{"formula": "Gd2BiO2 (001) grown on AlSb (100)", "xc": "r²SCAN+rVV10", "remark": "this method failed a lab check: work of separation", "work of separation (WoS) [J m-2]": 1.90}
{"formula": "YbSi2 (10-11) deposited on Bi2S3 (100)", "xc": "r²SCAN+rVV10 with HSE06 band edges", "remark": "this method failed a lab check: a barrier's change between two metals on one substrate", "electron barrier height [eV]": -0.318, "hole barrier height [eV]": 1.94}
{"formula": "MgxZn1−xO (x = 0.3125)/ZnO heterojunction, pseudomorphic on Mg0.3125Zn0.6875O(0001)", "xc": "HSE06 + spin-orbit coupling", "remark": "this method failed a lab check: barrier for holes", "VBM of Mg0.3125Zn0.6875O relative to ZnO [eV]": -0.221}
{"formula": "LiAlSi (110) grown on RbHoSe2 (10-14)", "xc": "r²SCAN+rVV10", "work of separation (WoS) [J m-2]": 0.699, "minimum distance across the interface d_min [Å]": 2.47, "dipole potential step across the interface [eV]": 0.880}
{"formula": "Ag2ZnSnS4 (103)/MgB9N (01-15) heterostructure", "xc": "r²SCAN+rVV10 with HSE06 band edges", "VBM of Ag2ZnSnS4 relative to MgB9N [eV]": 0.354, "CBM of Ag2ZnSnS4 relative to MgB9N [eV]": -0.675}
{"formula": "RbH (110)/CaTiO3 (100) heterostructure", "xc": "r²SCAN+rVV10 with HSE06 band edges", "VBM of RbH relative to CaTiO3 [eV]": 0.957, "CBM of RbH relative to CaTiO3 [eV]": 0.933}
{"formula": "MoSeS/PdSe2 heterobilayer", "xc": "r²SCAN+rVV10 with HSE06 band edges", "CBM of MoSeS relative to PdSe2 [eV]": -0.604}
{"formula": "SiC (111)B (F-43m)/hexagonal GaN (0001)A heterostructure, fit 2", "experiment": "the interface of SiC with GaN: valence band offset = 1.02 eV (in size, on 6H-SiC, type-II), conduction band offset = 0.62 eV (in size, on 6H-SiC, type-II)", "xc": "r²SCAN+rVV10 with HSE06 band edges", "VBM of SiC relative to GaN [eV]": -0.0271, "CBM of SiC relative to GaN [eV]": -1.00}
{"formula": "Al3Sc (111)/Ti-terminated Ti3SiC2 (0001) (312 MAX structure)", "xc": "r²SCAN+rVV10", "interfacial cleavage energy [J m-2]": 3.60, "work of adhesion (capped at twice the metal surface energy) [J m-2]": 3.00, "contact angle [deg]": 0, "interface spacing [Å]": 2.48}
{"formula": "ZnSe (110)/ilmenite-type CaSnO3 (01-12) heterostructure, fit 2", "xc": "r²SCAN+rVV10 with HSE06 band edges", "VBM of ZnSe relative to CaSnO3 [eV]": 1.86, "CBM of ZnSe relative to CaSnO3 [eV]": -0.599}
{"formula": "BeO (11-20) grown on RbHoSe2 (10-14)", "xc": "r²SCAN+rVV10", "work of separation (WoS) [J m-2]": 0.376, "minimum distance across the interface d_min [Å]": 2.55, "dipole potential step across the interface [eV]": 0.376}
{"formula": "LaB6 (111) grown on WC (11-20)", "xc": "r²SCAN+rVV10", "work of separation (WoS) [J m-2]": 3.31, "minimum distance across the interface d_min [Å]": 1.66, "work function difference (LaB6 minus WC) [eV]": -0.841}
{"formula": "ZnSnP2 (110)/GaAs (110) heterostructure", "experiment": "the interface of GaAs with ZnSnP2: valence band offset = 0.13 eV (GaAs's edge is the higher, staggered gaps), conduction band offset = 0.03 eV (GaAs's edge is the higher, staggered gaps)", "xc": "r²SCAN+rVV10 with HSE06 band edges", "VBM of ZnSnP2 relative to GaAs [eV]": -0.376, "CBM of ZnSnP2 relative to GaAs [eV]": 0.0349}
{"formula": "BiBrTe/GaS heterobilayer", "xc": "r²SCAN+rVV10 with HSE06 band edges", "remark": "this method failed a lab check: barrier for holes", "VBM of GaS relative to BiBrTe [eV]": -0.903}
{"formula": "MgAl2O4 (110)/AlInP2 (112) [zincblende (110)] heterostructure", "xc": "r²SCAN+rVV10 with HSE06 band edges", "VBM of MgAl2O4 relative to AlInP2 [eV]": -3.30, "CBM of MgAl2O4 relative to AlInP2 [eV]": 1.78}
{"formula": "Fm-3m Ag(100) on Fd-3m CoCr2O4(100)", "xc": "r²SCAN+rVV10", "minimum distance across the interface d_min [Å]": 2.23, "dipole potential step across the interface [eV]": -0.735}